formula & symmetry & case & theory & remark & result \\
\hline
Fe$_{3}$Mo$_{3}$ZrSi$_{6}$ & Cmm2, orthorhombic & - & GGA-PBEsol & not the ground state & DOS within ~0.4 eV of E$_{F}$ 0.644 states/eV per atom; degree of spin polarisation around E$_{F}$ -16.51 %; largest local magnetic moment (spin contribution) 2.092 μB \\
Cr$_{4}$InCuS$_{8}$ & F$\bar{4}$3m, cubic & - & GGA-PBEsol & doubtful & DOS within ~0.4 eV of E$_{F}$ 0.112 states/eV per atom; degree of spin polarisation around E$_{F}$ 44.48 % \\
Hf2Zr4C3N3 & C2/m & - & GGA-PBE & - & DOS within ~0.4 eV of E$_{F}$ 0.250 states/eV per atom \\
Nb$_{5}$HfN$_{6}$ & C2/m, monoclinic & -1.2% uniaxial strain parallel to [100] & r²SCAN & - & DOS within ~0.4 eV of E$_{F}$ 0.344 states/eV per atom \\
AlPt$_{8}$Sc$_{2}$Sb & R3m, rhombohedral & at 3 GPa & GGA-PBEsol & - & DOS within ~0.4 eV of E$_{F}$ 0.473 states/eV per atom \\
NbTaN$_{2}$ & P2/m, monoclinic & at 6 GPa & GGA-PBE & - & DOS within ~0.4 eV of E$_{F}$ 0.411 states/eV per atom \\
ReMo$_{3}$S$_{8}$ & Imm2, orthorhombic & - & r²SCAN & - & DOS within ~0.4 eV of E$_{F}$ 0.229 states/eV per atom \\
Pt$_{4}$SSe$_{4}$Te$_{3}$ & Cm, monoclinic & +3.6% isotropic strain within the (001) plane & r2SCAN+rVV10 & - & DOS within ~0.4 eV of E$_{F}$ 0.242 states/eV per atom \\
molybdenum diboride & P6$_{3}$/mmc, hexagonal & - & SCAN & - & DOS within ~0.4 eV of E$_{F}$ 0.255 states/eV per atom \\
Al$_{4}$W & Cm, monoclinic & - & GGA-PBE & doubtful & DOS within ~0.4 eV of E$_{F}$ 0.283 states/eV per atom \\
V$_{2}$NbTaN$_{4}$ & Pm, monoclinic & +1.5% uniaxial strain parallel to [100] & LDA & - & DOS within ~0.4 eV of E$_{F}$ 0.178 states/eV per atom \\
Ta3Co8Al & C2/m & at 4.5 GPa & GGA-PBEsol & - & DOS within ~0.4 eV of E$_{F}$ 0.614 states/eV per atom \\
NbTi3O8 & C2/m & -2% biaxial strain in the (001) plane & GGA-PBEsol & doubtful & DOS within ~0.4 eV of E$_{F}$ 0.336 states/eV per atom \\
LiCu3Si2 & P-3m1 & - & WC & - & DOS within ~0.4 eV of E$_{F}$ 0.358 states/eV per atom \\
In$_{3}$NAsSb & P3m1, trigonal & at 1.5 GPa & GGA-PBE & - & DOS within ~0.4 eV of E$_{F}$ 0.147 states/eV per atom \\
Al$_{8}$Mn$_{4}$La & I4/mmm, tetragonal & biaxially strained by -2.25% in the (001) plane, cell otherwise fixed & GGA-PBEsol & - & DOS within ~0.4 eV of E$_{F}$ 0.735 states/eV per atom; degree of spin polarisation around E$_{F}$ -11.44 %; largest local magnetic moment (spin contribution) 1.996 μB; strain energy 14.90 meV atom⁻¹; average of the two in-plane principal stresses (tension taken as positive) -6.970 GPa \\
W2CrO9 & P4/mmm & on the lattice of W2MoO9 & MS2 & - & DOS within ~0.4 eV of E$_{F}$ 0.434 states/eV per atom; largest local magnetic moment (spin contribution) 1.577 μB \\
NiCo$_{4}$Si$_{10}$ & Immm, orthorhombic & applied [100]–[001] shear of +5.4% & LAK & - & DOS within ~0.4 eV of E$_{F}$ 0.262 states/eV per atom \\
Si$_{6}$C$_{5}$Ge & P3m1, trigonal & at 1.5 GPa & GFN1-xTB (tight binding) & - & DOS within ~0.4 eV of E$_{F}$ 0.186 states/eV per atom \\
PdRu$_{3}$Li$_{3}$O$_{8}$ & R$\bar{3}$m, rhombohedral & - & LDA & - & DOS within ~0.4 eV of E$_{F}$ 0.477 states/eV per atom; degree of spin polarisation around E$_{F}$ -47.13 %; largest local magnetic moment (spin contribution) 0.872 μB \\
Ni$_{2}$Co$_{4}$Fe$_{3}$Si$_{3}$ & P$\bar{3}$m1, trigonal & - & LDA & doubtful: the average over energy may be far from the value at the Fermi level itself, and can even change the other way & DOS within ~0.4 eV of E$_{F}$ 1.014 states/eV per atom \\
PbZrTe$_{4}$ & Cmc2$_{1}$, orthorhombic & - & optB88-vdW & - & DOS within ~0.4 eV of E$_{F}$ 0.188 states/eV per atom \\
PdNiCo$_{10}$Fe$_{2}$Mn$_{2}$ & I4/mmm, tetragonal & -1% isotropic strain within the (001) plane & GGA-PBEsol & - & DOS within ~0.4 eV of E$_{F}$ 1.360 states/eV per atom; degree of spin polarisation around E$_{F}$ -3.68 %; largest local magnetic moment (spin contribution) 2.691 μB; strain energy 2.319 meV atom⁻¹; average of the two in-plane principal stresses (tension taken as positive) -3.121 GPa \\
VZrHfN$_{3}$ & P$\bar{3}$m1, trigonal & ordered, space group P$\bar{3}$m1, 0% unlike pairs & WC & - & DOS within ~0.4 eV of E$_{F}$ 0.540 states/eV per atom \\
rock-salt indium nitride & Fm$\bar{3}$m, cubic & - & GGA-PBE & doubtful & DOS within ~0.4 eV of E$_{F}$ 0.050 states/eV per atom \\
TiNb$_{2}$HfSi$_{8}$ & Cm, monoclinic & - & GGA-PBE & - & DOS within ~0.4 eV of E$_{F}$ 0.405 states/eV per atom \\
δ-molybdenum mononitride & P6$_{3}$mc, hexagonal & - & r²SCAN & - & DOS within ~0.4 eV of E$_{F}$ 0.361 states/eV per atom \\
Ni$_{12}$FeMn$_{3}$ & P4/mmm, tetragonal & - & RPBE & - & DOS within ~0.4 eV of E$_{F}$ 0.866 states/eV per atom; degree of spin polarisation around E$_{F}$ -1.40 %; largest local magnetic moment (spin contribution) 3.174 μB \\
Ti$_{2}$MoC$_{2}$Si & P$\bar{6}$m2, hexagonal & - & LAK & doubtful: the average over energy may be far from the value at the Fermi level itself, and can even change the other way & DOS within ~0.4 eV of E$_{F}$ 0.397 states/eV per atom \\
HfZr2TaO8 & P-4m2 & -1% biaxial strain in the (100) plane & GGA-PBEsol & doubtful & DOS within ~0.4 eV of E$_{F}$ 0.299 states/eV per atom \\
CoNiGe4 & P4/nmm & - & GGA-PBE & - & DOS within ~0.4 eV of E$_{F}$ 0.421 states/eV per atom \\
VNbTi$_{2}$S$_{8}$ & Pmmm, orthorhombic & - & GGA-PBEsol & - & DOS within ~0.4 eV of E$_{F}$ 0.504 states/eV per atom; degree of spin polarisation around E$_{F}$ 10.95 %; largest local magnetic moment (spin contribution) 0.290 μB \\